an O vacancy close to the o-Hf0.5Zr0.5O2(100)/a-Al2O3 heterointerface (3-coordinated site (all Al) in amorphous Al2O3, 2.3 Å away from interface 1) was studied in HSE (remark: one site in one model; a metastable level; a lower structure may be missing; this method missed its lab check), where its transition level above valence band of orthorhombic Hf0.5Zr0.5O2 (+2/+1) equals 4.59 eV, its transition level below conduction band of orthorhombic Hf0.5Zr0.5O2 (+2/+1) equals 0.98 eV, its transition level above valence band of amorphous Al2O3 (+2/+1) equals 4.17 eV and its transition level below conduction band of amorphous Al2O3 (+2/+1) equals 1.26 eV.